1. AsGa, (Ga<sub>As</sub>–Zn<sub>Ga</sub>) defect complex, charge 0, spin 1/2, about Cs symmetry, nucleus: As with 4 Ga at 2.45 to 2.46 Å, 8.03 Å from the atom with the most spin, mean of 2 alike: PBEsol on HSE06 geometries (remark: probably depends on the cell's size; the isotropic part lacks core polarization; in a test radical the isotropic part was over 25% off the all-electron value) ⁷⁵As isotropic hyperfine coupling constant a<sub>iso</sub> 6.54 MHz, b(⁷⁵As) (anisotropic hf term, A∥ = a + 2b) 9.03 MHz